Bi1 Np2 O9 Tl3 in P-3m1, #164 | r²SCAN | electron eff. mass (ab plane) 3.6 m_e | electron effective mass me* along the c direction 4.4 m_e
Ac1 H8 Li1 Mn2 in R-3, #148 | r²SCAN | electron eff. mass (ab plane) 0.73 m_e | electron effective mass me* along the c direction 2.6 m_e
Na2 O3 Ru1 in C2/c, #15 | r²SCAN | b-axis electron effective mass 15 m_e | effective electron mass at 5° to the [10−1] direction 18 m_e
Na3CaMg3AlF14 in R-3m | r²SCAN | electron eff. mass (ab plane) 0.56 m_e | electron effective mass me* along the c direction 0.57 m_e
Gd3 I1 O8 in Cmcm, #63 | r²SCAN | electron effective mass me* along the c direction 0.56 m_e | b-axis electron effective mass 1.1 m_e | me* along a 1.4 m_e
Al2 Bi1 Te4 in I4/m, #87 | r2SCAN+rVV10 | electron eff. mass (ab plane) 0.95 m_e | electron effective mass me* along the c direction 1.1 m_e
SrY2H8 in Immm | r²SCAN | me* along a 0.59 m_e | electron effective mass me* along the c direction 1.6 m_e | b-axis electron effective mass 2.0 m_e
Na3Bi2Cl9 in P321 | r2SCAN+rVV10 | electron eff. mass (ab plane) 5.8 m_e | electron effective mass me* along the c direction 1.1 m_e